First-principles data

Formula	Space group	Case	Method	Remark	Surface formation energy [J m⁻²]
Rb2VSe5	C2	(001) surface, 9.8 Å film	HSE06	not the ground state; doubtful: the cell isn't fully relaxed	0.4